r2SCAN run on NiSi in No. 62, nitrogen-oxygen complex with each atom occupying its own nickel vacancy in an off-centre position, MnP-type structure, 96-site supercell, pair separation 2.45 Å, ideal site separation 2.65 Å, 1 shared host neighbour(s), N coordinated by 4 Si, O coordinated by 3 Si (remark: not checked against measurements; may include binding to the vacancies beside the guests; the interaction reaches far, so further shells and periodic images may matter) finished: binding energy of the complex (positive if association is favoured) = 1.788 eV
RPBE on rescaled r2SCAN geometries run on Al in No. 225, defect pair of manganese and off-center fluorine, each replacing one aluminum atom,, supercell of 108 sites, pair distance 3.32 Å, ideal sites 2.82 Å apart, 1 shared host neighbour, F with 3 neighbouring Al (remark: the same calculation in r2SCAN missed its lab check on indium's pairs in Cu and Ag; may include binding to the vacancy beside F; may not be converged with the k-mesh) finished: binding energy of the complex (positive if association is favoured) = -0.125 eV
RPBE on rescaled r2SCAN geometries run on Ru in No. 194, interstitial carbon atom paired with a substitutional sulfur atom on the ruthenium site, supercell of 96 sites, d_pair = 2.45 Å, no host neighbors in common, CN(C–Ru) = 5 (remark: not checked against measurements; the interaction reaches far, so further shells and periodic images may matter) finished: binding energy of the complex (positive if association is favoured) = 0.462 eV
r2SCAN+rVV10 run on isolated Re atom on substrate-free 1T-PtS2 single layer with a cross-layer S vacancy pair on nearest-neighbour top and bottom sites (remark: this method missed its lab check; the empty opening is metastable; a lower state that displaces an atom of the sheet isn't counted) finished: binding energy at the most stable site, relative to the free atom (positive = bound) = 5.86 eV, adsorption energy at the most stable site relative to bulk Re, negative if more stable than the bulk = 2.10 eV
r2SCAN+rVV10 run on one H atom on a suspended h-BN monolayer with a V_B whose 3 rim atoms are O-substituted (remark: barely checked against measurements) finished: binding energy at the most stable site (relative to the free atom, positive if bound) = 0.07 eV, deepest-site energy with respect to half a H2 molecule = 2.25 eV, lowest-energy-site energy relative to adsorption on the pristine layer = 0.00 eV
r2SCAN+rVV10 run on one Hf atom on free-standing monolayer 1H-WSe2 with O in place of one Se of the upper face (remark: this method missed its lab check; a lower state that displaces an atom of the sheet isn't counted) finished: binding energy at the most stable site, relative to the free atom (positive = bound) = 3.78 eV, adsorption energy at the most stable site relative to bulk Hf, negative if more stable than the bulk = 2.90 eV, energy change from an adatom on the pristine sheet to the most stable site = -2.01 eV
RPBE on rescaled r2SCAN geometries run on Cu in No. 225, Zn_Cu–Cl_Cu defect pair, 108-atom host supercell (remark: the same calculation in r2SCAN missed its lab check on indium's pairs in Cu and Ag) finished: binding energy of the lowest-energy configuration found (positive = attractive) = 0.021 eV
HSE06+rVV10 on r2SCAN+rVV10 geometries run on one Ti atom on free-standing single-layer trigonal-prismatic (1H) MoS2 with one top-face S vacancy, at 4% biaxial tensile strain (remark: the same calculation in r2SCAN+rVV10 missed its lab check) finished: binding energy at the most stable site, relative to the free atom (positive = bound) = 5.43 eV, transition-state energy for penetration relative to the free atom = -2.96 eV, energy change from an adatom on the pristine sheet to the most stable site = -2.29 eV, transition-state energy of through-layer migration, adatom on the pristine layer as reference = 0.18 eV
rev-vdW-DF2 on r2SCAN+rVV10 geometries run on one Re atom on free-standing monolayer 1H-MoSe2 with one Se vacancy in the upper face (remark: the same calculation in r2SCAN+rVV10 missed its lab check) finished: binding energy at the most stable site, relative to the free atom (positive = bound) = 4.83 eV, energy change from an adatom on the pristine sheet to the most stable site = -3.43 eV
rev-vdW-DF2 on r2SCAN+rVV10 geometries run on Ga (single atom) / free-standing pristine 1L 1T-SnS2 (remark: the same calculation in r2SCAN+rVV10 missed its lab check; a lower state that displaces an atom of the sheet isn't counted) finished: binding energy at the most stable site, relative to the free atom (positive = bound) = 2.41 eV
RPBE on rescaled r2SCAN geometries run on Co in No. 225, substitutional-interstitial Ti-O pair (Ti on the Co site), 108-atom host supercell (remark: not checked against measurements) finished: binding energy of the lowest-energy configuration found (positive = attractive) = 0.813 eV
rev-vdW-DF2 on r2SCAN+rVV10 geometries run on one Zr atom on free-standing monolayer 1H-WS2 with O in place of one S of the upper face (remark: the same calculation in r2SCAN+rVV10 missed its lab check; a lower state that displaces an atom of the sheet isn't counted) finished: binding energy at the most stable site, relative to the free atom (positive = bound) = 3.70 eV, energy change from an adatom on the pristine sheet to the most stable site = -1.21 eV
r2SCAN+rVV10 run on one Sr atom on suspended single-layer h-BN with a 21.8° tilt GB made of 5-7 rings, N-N bonded (remark: this method missed its lab check) finished: binding energy at the most stable site, relative to the free atom (positive = bound) = 2.07 eV, transition-state energy for penetration relative to the free atom = 3.25 eV, adsorption energy at the most stable site relative to bulk Sr, negative if more stable than the bulk = -0.10 eV, relative energy of the pass-through transition state (zero: Sr atom in its bulk) = 5.23 eV, energy change from an adatom on the pristine sheet to the most stable site = -1.85 eV, transition-state energy of through-layer migration, adatom on the pristine layer as reference = 3.48 eV
rev-vdW-DF2 on r2SCAN+rVV10 geometries run on one N atom on free-standing monolayer 1H-MoS2 with O in place of one S of the upper face (remark: barely checked against measurements) finished: binding energy at the most stable site (relative to the free atom, positive if bound) = 1.73 eV
r2SCAN+rVV10 run on one cadmium atom on an unsupported 1H-WS2 monolayer with two neighbouring sulfur vacancies on the upper side (remark: this method missed its lab check) finished: binding energy at the most stable site, relative to the free atom (positive = bound) = 0.37 eV, transition-state energy for penetration relative to the free atom = 5.23 eV, adsorption energy at the most stable site relative to bulk Cd, negative if more stable than the bulk = 0.96 eV, relative energy of the pass-through transition state (zero: Cd atom in its bulk) = 6.56 eV, energy change from an adatom on the pristine sheet to the most stable site = -0.15 eV, transition-state energy of through-layer migration, adatom on the pristine layer as reference = 5.44 eV
r2SCAN run on Mo in No. 229, substitutional Cu-Cu pair on Mo sites, separated by 3.24 Å, their lattice sites by 3.15 Å, 4 host atoms adjacent to both, 108-site supercell (remark: this method missed its lab check on indium's pairs in Cu and Ag) finished: binding energy of the complex (positive if association is favoured) = -0.043 eV
RPBE on rescaled r2SCAN geometries run on RuAl in No. 221, substitutional-interstitial Ti-H pair (Ti on the Al site), CsCl prototype, 108-site supercell, pair distance 3.47 Å, 1 common host neighbour, H coordinated by 2 Ru and 2 Al (remark: not checked against measurements) finished: binding energy of the complex (positive if association is favoured) = 0.001 eV
RPBE on rescaled r2SCAN geometries run on CuAl2 in No. 140, substitutional-interstitial Ti-N pair (Ti on the Al site), theta-phase crystal structure, 96 atomic sites per supercell (remark: not checked against measurements; may not be converged with the k-mesh) finished: binding energy of the lowest-energy configuration found (positive = attractive) = 0.093 eV
RPBE on r2SCAN+rVV10 geometries run on one Cd atom on free-standing monolayer 1T-TiS2 with one S vacancy in the upper face (remark: the same calculation in r2SCAN+rVV10 missed its lab check) finished: binding energy at the most stable site, relative to the free atom (positive = bound) = 0.25 eV, transition-state energy for penetration relative to the free atom = 2.01 eV, energy change from an adatom on the pristine sheet to the most stable site = -0.38 eV, transition-state energy of through-layer migration, adatom on the pristine layer as reference = 1.87 eV
RPBE-D3(0) on r2SCAN+rVV10 geometries run on single N atom on suspended graphene containing a hexavacancy (one C6 ring removed) (remark: barely checked against measurements) finished: binding energy at the most stable site (relative to the free atom, positive if bound) = 7.28 eV, deepest-site energy with respect to half a N2 molecule = -2.25 eV, lowest-energy-site energy relative to adsorption on the pristine layer = -6.63 eV
RPBE on rescaled r2SCAN geometries run on Rh in No. 225, substitutional-interstitial Ru-O pair (Ru on the Rh site), 108-site supercell, pair separation 3.19 Å, 2 common host neighbors, O coordinated by 4 Rh (remark: not checked against measurements) finished: binding energy of the complex (positive if association is favoured) = -0.062 eV
PBEsol on rescaled r2SCAN geometries run on Ir in No. 225, substitutional-interstitial Ti-H pair (Ti on the Ir site), 108-site supercell, pair separation 2.04 Å, 4 common host neighbors, H coordinated by 5 Ir (remark: not checked against measurements) finished: binding energy of the complex (positive if association is favoured) = 0.163 eV
r2SCAN+rVV10 on rev-vdW-DF2 geometries run on one Zr atom on free-standing monolayer 1H-TaS2 with O in place of one S of the upper face (remark: this method missed its lab check; noisy, as this method makes the sheet falsely magnetic) finished: binding energy at the most stable site, relative to the free atom (positive = bound) = 7.53 eV, transition-state energy for penetration relative to the free atom = -3.92 eV, energy change from an adatom on the pristine sheet to the most stable site = -0.74 eV, transition-state energy of through-layer migration, adatom on the pristine layer as reference = 2.87 eV
r2SCAN+rVV10 run on one O atom on free-standing monolayer h-BN with a four-atom hole (one N and its three neighbours) whose 6 rim atoms are replaced by O (remark: barely checked against measurements) finished: binding energy at the most stable site (relative to the free atom, positive if bound) = 1.92 eV, deepest-site energy with respect to half an O2 molecule = 0.88 eV, lowest-energy-site energy relative to adsorption on the pristine layer = -0.38 eV
rev-vdW-DF2 on r2SCAN+rVV10 geometries run on single V atom on S-deficient freestanding monolayer 1T-ZrS2, with a closest pair of S atoms removed from the top and bottom surfaces (remark: the same calculation in r2SCAN+rVV10 missed its lab check; includes a lasting relaxation of the sheet; the empty opening is metastable) finished: binding energy at the most stable site, relative to the free atom (positive = bound) = 4.52 eV, transition-state energy for penetration relative to the free atom = -3.11 eV, energy change from an adatom on the pristine sheet to the most stable site = -0.28 eV, transition-state energy of through-layer migration, adatom on the pristine layer as reference = 1.13 eV
HSE06-D3(BJ) on r2SCAN+rVV10 geometries run on one Si atom on free-standing monolayer H-phase WS2 with the closest cross-face pair of S vacancies (remark: barely checked against measurements) finished: binding energy at the most stable site (relative to the free atom, positive if bound) = 4.46 eV, lowest-energy-site energy relative to adsorption on the pristine layer = -3.00 eV
HSE06-D3(BJ) on r2SCAN+rVV10 geometries run on one C atom on free-standing graphene with a single C vacancy whose 3 rim atoms are replaced by N (remark: barely checked against measurements) finished: binding energy at the most stable site (relative to the free atom, positive if bound) = 7.46 eV, lowest-energy-site energy relative to adsorption on the pristine layer = -6.49 eV
rev-vdW-DF2 on r2SCAN+rVV10 geometries run on one V atom on free-standing monolayer 1H-MoSe2 with O in place of one Se of the upper face (remark: the same calculation in r2SCAN+rVV10 missed its lab check; a lower state that displaces an atom of the sheet isn't counted) finished: binding energy at the most stable site, relative to the free atom (positive = bound) = 2.87 eV, energy change from an adatom on the pristine sheet to the most stable site = -0.71 eV
rev-vdW-DF2 on r2SCAN+rVV10 geometries run on one Cd atom on free-standing monolayer 1T-ZrS2 with two S vacancies, one in each face and as close as they can be (remark: the same calculation in r2SCAN+rVV10 missed its lab check; the empty opening is metastable) finished: binding energy at the most stable site, relative to the free atom (positive = bound) = 0.95 eV, transition-state energy for penetration relative to the free atom = 0.60 eV, energy change from an adatom on the pristine sheet to the most stable site = -0.76 eV, transition-state energy of through-layer migration, adatom on the pristine layer as reference = 0.79 eV
RPBE-D3(0) on r2SCAN+rVV10 geometries run on one Si atom on free-standing graphene with a four-atom hole (one C and its three neighbours) (remark: barely checked against measurements) finished: binding energy at the most stable site (relative to the free atom, positive if bound) = 3.35 eV, lowest-energy-site energy relative to adsorption on the pristine layer = -2.92 eV
rev-vdW-DF2 on r2SCAN+rVV10 geometries run on one Sr atom on free-standing monolayer GaS with one S vacancy in the upper face (remark: the same calculation in r2SCAN+rVV10 missed its lab check) finished: binding energy at the most stable site, relative to the free atom (positive = bound) = 2.51 eV, transition-state energy for penetration relative to the free atom = -0.70 eV, energy change from an adatom on the pristine sheet to the most stable site = -1.13 eV, transition-state energy of through-layer migration, adatom on the pristine layer as reference = 0.68 eV
HSE06-D3(BJ) on r2SCAN+rVV10 geometries run on one Br atom on free-standing graphene with a six-atom hole (one ring) whose 6 rim atoms each carry one H (remark: barely checked against measurements) finished: binding energy at the most stable site (relative to the free atom, positive if bound) = 1.12 eV, deepest-site energy with respect to half a Br2 molecule = 0.03 eV, lowest-energy-site energy relative to adsorption on the pristine layer = -0.54 eV